Computed values

Compound & Symmetry & System & Functional & Remark & Result & experimental value \\
\hline
calcium zinc iron oxide CaZn$_3$Fe$_8$O$_{16}$ & #122 & - & r2SCAN+U & - & heat of formation -1.8 eV atom⁻¹ & - \\
CaNiAl$_2$ intermetallic & #63 & - & DFT (r2SCAN) & - & modulus of rigidity 47 GPa; Young's modulus 112 GPa & - \\
VSeF$_2$ & #14 & - & r2SCAN+U+rVV10 & - & largest atomic magnetic moment 1.55 μ_B; saturation magnetization 0.00 T; ferromagnetic stabilization energy relative to the lowest competing magnetic order -17 meV per magnetic atom & - \\
CaBi$_2$ intermetallic & #63 & - & ab initio molecular dynamics (r2SCAN+rVV10, at a learned potential's melting point) & with its light atoms made heavier & AIMD mean atomic diffusivity in the liquid at the calculated T$_m$ 1.0 10⁻⁵ cm²/s & - \\
Cu2HfO4 & P-1 & - & DFT (r2SCAN) & - & mass per unit volume 8.05 g/cm^3; E$_{hull}$ (compound itself excluded from the hull) 69 meV per atom; cohesive energy per atom 5.65 eV atom⁻¹ & - \\
W3Re2B4C3 & P3m1 & - & DFT (r2SCAN) & - & incompressibility 379 GPa & - \\
c-boron phosphide(111) surface & - & - & DFT (r2SCAN) & may be polar & surface energy 2.7 J/m2 & - \\
tungsten silicide W$_3$Si$_4$ & #139 & - & DFT (r2SCAN) & - & heat of formation -0.3 eV atom⁻¹ & - \\
gold ruthenium oxide Au$_2$RuO$_5$ & #47 & - & DFT (r2SCAN) & - & heat of formation -0.4 eV atom⁻¹ & - \\
LaCu3O2(CO3) & C2/m & - & r2SCAN+rVV10 & - & calculated energy gap 1.2 eV & - \\
titanium vanadium palladium silicide TiVPd$_2$Si$_2$ & #31 & - & DFT (r2SCAN) & - & mass per unit volume 7.06 g/cm^3; cohesive energy per atom 5.19 eV atom⁻¹; total DOS at the Fermi energy 0.212 per eV per atom & - \\
NbMn$_2$ intermetallic & #227 & (210) facet & r2SCAN+rVV10 & - & surface energy 2.7 J/m2 & - \\
B$_2$AsP & #122 & - & hybrid DFT (HSE06) & - & calculated direct gap E$_g$^dir 2.05 eV & - \\
Sr2WO4S & P-1 & - & DFT (r2SCAN) & - & heat of formation -2.7 eV atom⁻¹ & - \\
MnSn(OH)6 & R-3 & - & hybrid DFT (HSE06) & - & calculated energy gap 3.3 eV & - \\
Al2GeS & I-42d & - & DFT (r2SCAN) & - & average volume per atom 22 Å³/atom & - \\
olivine cobalt(III) phosphate & - & - & r2SCAN+U & - & average potential for lithium uptake down to 1.5 V 3.19 V; capacity for lithium uptake on discharge to 1.5 V 522 mAh/g; volume expansion on discharge to 1.5 V vs. Li metal 31 %; share of the capacity that could be charge-compensated by complete reduction of cobalt 100 % & - \\
scandium gallium nitride ScGa$_2$N$_3$ & #62 & - & DFT (r2SCAN) & - & calculated energy gap 2.1 eV & - \\
copper zinc aluminum telluride CuZn$_2$AlTe$_4$ & #121 & - & the RPA on formation and cohesion (on r2SCAN's orbitals) & - & random-phase-approximation (RPA) formation energy -0.56 eV atom⁻¹; E$_{coh}$ (RPA) 2.75 eV atom⁻¹ & - \\
ruthenium boride Ru$_3$B$_4$ & #194 & - & DFT (r2SCAN) & - & heat of formation -0.2 eV atom⁻¹ & - \\
MnCdGeO$_4$(201) surface & #62 & - & r2SCAN+U+rVV10 & - & surface energy 1.1 J/m2 & - \\
tantalum molybdenum nitride Ta$_2$MoN$_5$ & #71 & - & DFT (r2SCAN) & - & mass per unit volume 9.31 g/cm^3; E$_{hull}$ (compound itself excluded from the hull) 231 meV per atom; cohesive energy per atom 6.47 eV atom⁻¹; total DOS at the Fermi energy 0.14 per eV per atom & - \\
Ni$_3$SiO$_5$ & #62 & - & r2SCAN+U & - & total magnetic moment per atom 0.0 μB per atom & - \\
Co$_2$Ni$_3$In intermetallic & #8 & - & DFT (r2SCAN) & - & average volume per atom 13 Å³/atom & - \\
half-Heusler MgCuSb & F-43m & (110) surface & DFT (r2SCAN) & - & WF 3.9 eV & - \\
BaFe2O4 & Cmc21 & - & DFT (r2SCAN) & - & largest atomic magnetic moment 3.48 μ_B; saturation magnetization 0.00 T; ferromagnetic stabilization energy relative to the lowest competing magnetic order -452 meV per magnetic atom & ordered moment 4.58 μB (for Fe) \\
MoBr$_2$F & #15 & - & r2SCAN+U+rVV10 & - & mass per unit volume 4.76 g/cm^3; E$_{hull}$ (compound itself excluded from the hull) 132 meV per atom & - \\
Ag$_5$PO$_4$ & #2 & - & r2SCAN+rVV10 & - & total magnetic moment per atom 0.0 μB per atom & - \\
PtMoS4 & Pm & - & r2SCAN+rVV10 & - & mass per unit volume 6.07 g/cm^3; E$_{hull}$ (compound itself excluded from the hull) 131 meV per atom; cohesive energy per atom 4.66 eV atom⁻¹ & - \\
Ga7B3 & P-1 & - & DFT (r2SCAN) & - & mass per unit volume 5.24 g/cm^3; E$_{hull}$ (compound itself excluded from the hull) 75 meV per atom; cohesive energy per atom 3.77 eV atom⁻¹; total DOS at the Fermi energy 0.19 per eV per atom & - \\
gallium niobium molybdenum oxide GaNbMoO$_7$ & #8 & - & r2SCAN+rVV10 & - & total magnetic moment per atom 0.0 μB per atom & - \\
Al3C2N & P21/m & - & DFT (r2SCAN) & - & total magnetic moment per atom 0.0 μB per atom & - \\